- Ba2AlGeP (P21/m): HSE06 hybrid DFT calculated band gap 0.64 eV
- MnAs2O6 (P-31m), on the lattice of MnSb2O6: N12 (remark: doubtful: the gap is so narrow that the bands may be crossed or inverted) calculated band gap 0.03 eV
- ZnY2Cu2 (P4/mbm, no. 127): vdW-DF2 calculated band gap 0.00 eV
- hcp krypton (P6_3/mmc, no. 194): DD-r2SCANH calculated band gap 11.74 eV [experiment: Kr (solid, Fm-3m): band gap 11.7 eV]